Computed values

* w-indium nitride, Zr-for-In substitution: HSE distance from the Zr atom to its nearest neighbour, N (charge +1) 2.08 Å, displacement of the Zr atom from the lattice site (charge +1) 0.02 Å
* Al7BN8 (Cm), Zr-for-Al substitution, atomically ordered alloy, substitution at the 4b Wyckoff site, 4 neighbouring N atoms, average site–N distance 1.90 Å: r²SCAN distance from the Zr atom to its nearest neighbour, N (charge +1) 2.01 Å, displacement of the Zr atom from the lattice site (charge +1) 0.10 Å, distance from the Zr atom to its nearest neighbour, N (charge 0) 2.06 Å, displacement of the Zr atom from the lattice site (charge 0) 0.12 Å, distance from the Zr atom to its nearest neighbour, N (charge -1) 2.09 Å, displacement of the Zr atom from the lattice site (charge -1) 0.14 Å